Simulation summary

RPBE gives Sc diffusion along the (11-21)[1-100] symmetric tilt grain boundary in hcp Ru (remark: the same calculation in r2SCAN missed its lab check) a migration barrier of the pair of substitutional Sc and a vacancy on Ru sites (along [1-100]) of 1.78 eV and a migration barrier of the pair of substitutional Sc and a vacancy on Ru sites (along [11-2-6]) of 1.78 eV.